First-principles data

- ScAlN2 (P3m1): DFT-r2SCAN volume 12.4 Å³ per atom
- ilmenite-type manganese metastannate (No. 148): LAK largest spin moment on one atom 4.519 μB